First-principles data

cubic GaIrFeZr [No. 216] by r2SCAN -> ⟨q<sub>Bader</sub>⟩(Zr) 1.55 e, ⟨q<sub>Bader</sub>⟩(Fe) -0.02 e, ⟨q<sub>Bader</sub>⟩(Ir) -1.71 e, ⟨q<sub>Bader</sub>⟩(Ga) 0.18 e
Y3S4 [C2/m] by r2SCAN -> ⟨q<sub>Bader</sub>⟩(Y) 1.93 e, ⟨q<sub>Bader</sub>⟩(S) -1.45 e
tetragonal Zn<sub>8</sub>Fe [No. 139] by r2SCAN -> ⟨q<sub>Bader</sub>⟩(Fe) 0.10 e, ⟨q<sub>Bader</sub>⟩(Zn) -0.01 e
rhombohedral FeMn<sub>3</sub>Te<sub>6</sub> [No. 146] by r2SCAN -> ⟨q<sub>Bader</sub>⟩(Mn) 0.93 e, ⟨q<sub>Bader</sub>⟩(Fe) 0.82 e, ⟨q<sub>Bader</sub>⟩(Te) -0.60 e
rhombohedral CrHgCl<sub>3</sub> [No. 148] by r²SCAN+U+rVV10 -> ⟨q<sub>Bader</sub>⟩(Hg) 0.06 e, ⟨q<sub>Bader</sub>⟩(Cr) 1.64 e, ⟨q<sub>Bader</sub>⟩(Cl) -0.57 e
orthorhombic IrRu<sub>2</sub>Fe [No. 62] by r2SCAN -> ⟨q<sub>Bader</sub>⟩(Fe) 0.52 e, ⟨q<sub>Bader</sub>⟩(Ru) -0.03 e, ⟨q<sub>Bader</sub>⟩(Ir) -0.45 e
monoclinic Sn<sub>2</sub>GaSr [No. 15] by r2SCAN -> ⟨q<sub>Bader</sub>⟩(Sr) 1.38 e, ⟨q<sub>Bader</sub>⟩(Ga) -0.45 e, ⟨q<sub>Bader</sub>⟩(Sn) -0.46 e
orthorhombic Al<sub>7</sub>Au<sub>2</sub>Y<sub>3</sub> [No. 65] by r2SCAN -> ⟨q<sub>Bader</sub>⟩(Y) 1.56 e, ⟨q<sub>Bader</sub>⟩(Au) -3.51 e